{"compound": "Ni₂O₆PtTe", "space_group": "R3", "system": "-2.4% axial strain in the [112̄0] direction", "method": "DFT (PBE)", "lattice constant a [Å]": 5.350, "c-axis length [Å]": 14.16, "density ρ [g/cm³]": 7.739, "mean nearest-neighbor separation [Å]": 2.058, "shortest Ni–X distance (X in the first shell) [Å]": 2.037, "distance from Ni to its farthest first-shell neighbor [Å]": 2.154}
{"compound": "Sr3ZrHfTiO9", "space_group": "Amm2", "system": "at 12 GPa", "method": "DFT (r2SCAN)", "lattice constant a [Å]": 3.984, "lattice parameter b [Å]": 5.618, "c-axis length [Å]": 16.90, "density ρ [g/cm³]": 6.361, "mean nearest-neighbor separation [Å]": 2.098, "shortest Sr–X distance (X in the first shell) [Å]": 2.620}
{"compound": "Al4As3PO16", "space_group": "I-4", "system": "-3% uniaxial strain along [001]", "method": "DFT (PBE)", "lattice constant a [Å]": 7.359, "c-axis length [Å]": 14.75, "density ρ [g/cm³]": 2.577, "mean nearest-neighbor separation [Å]": 1.679, "shortest Al–X distance (X in the first shell) [Å]": 1.755, "distance from Al to its farthest first-shell neighbor [Å]": 1.766}
{"compound": "GeN₈Si₅", "space_group": "Pm", "system": "under biaxial strain of -1% in the (001) plane", "method": "DFT (PBEsol)", "lattice constant a [Å]": 7.601, "lattice parameter b [Å]": 2.909, "c-axis length [Å]": 7.727, "density ρ [g/cm³]": 3.625, "mean nearest-neighbor separation [Å]": 1.736, "shortest Si–X distance (X in the first shell) [Å]": 1.720}
{"compound": "Ge₅N₈Sn", "space_group": "Pm", "system": "under biaxial strain of -3.6% in the (001) plane", "method": "DFT (r2SCAN)", "lattice constant a [Å]": 7.827, "lattice parameter b [Å]": 3.025, "c-axis length [Å]": 8.279, "density ρ [g/cm³]": 5.674, "mean nearest-neighbor separation [Å]": 1.831, "shortest Sn–X distance (X in the first shell) [Å]": 1.963}
{"compound": "Fe₂LaO₆Sb", "space_group": "R32", "method": "DFT (PBEsol)", "lattice constant a [Å]": 5.432, "c-axis length [Å]": 12.96, "density ρ [g/cm³]": 7.043, "mean nearest-neighbor separation [Å]": 2.017}
{"compound": "CHfN₂Zr₂", "space_group": "Imm2", "method": "DFT (PBE)", "lattice constant a [Å]": 3.264, "lattice parameter b [Å]": 4.607, "c-axis length [Å]": 9.809, "density ρ [g/cm³]": 9.028, "mean nearest-neighbor separation [Å]": 2.293, "shortest Hf–X distance (X in the first shell) [Å]": 2.273}
{"compound": "Co₃Cu₂Ni₃", "space_group": "Pmm2", "system": "under biaxial strain of +1% in the (100) plane", "method": "DFT (PBEsol)", "lattice constant a [Å]": 2.421, "lattice parameter b [Å]": 4.935, "c-axis length [Å]": 7.206, "density ρ [g/cm³]": 9.256, "mean nearest-neighbor separation [Å]": 2.421, "shortest Cu–X distance (X in the first shell) [Å]": 2.421}
{"compound": "Se₇TeW₄", "space_group": "Pm", "system": "under biaxial strain of -1.6% in the (001) plane", "method": "r2SCAN+D3(BJ)", "lattice constant a [Å]": 5.666, "lattice parameter b [Å]": 3.274, "c-axis length [Å]": 13.36, "density ρ [g/cm³]": 9.483, "mean nearest-neighbor separation [Å]": 2.536, "shortest Te–X distance (X in the first shell) [Å]": 2.697}
{"compound": "In2PI", "space_group": "P-6m2", "system": "at 1 GPa", "method": "rev-vdW-DF2", "lattice constant a [Å]": 4.168, "c-axis length [Å]": 18.92, "density ρ [g/cm³]": 4.521, "mean nearest-neighbor separation [Å]": 2.802, "shortest I–X distance (X in the first shell) [Å]": 3.118, "distance from I to its farthest first-shell neighbor [Å]": 3.118}
{"compound": "Pb2FeTaO6", "space_group": "P4/mmm", "method": "DFT (PBEsol)", "remark": "not the ground state", "lattice constant a [Å]": 3.947, "c-axis length [Å]": 8.047, "density ρ [g/cm³]": 9.895, "mean nearest-neighbor separation [Å]": 2.107, "shortest Fe–X distance (X in the first shell) [Å]": 1.974, "distance from Fe to its farthest first-shell neighbor [Å]": 2.043}
{"compound": "Ca2LaTaO6", "space_group": "Pmm2", "system": "at 2 GPa", "method": "DFT (r2SCAN)", "lattice constant a [Å]": 3.914, "lattice parameter b [Å]": 7.730, "c-axis length [Å]": 5.439, "density ρ [g/cm³]": 5.005, "mean nearest-neighbor separation [Å]": 2.056, "mean bond length between the Ca site and its 8 nearest neighbours [Å]": 2.702}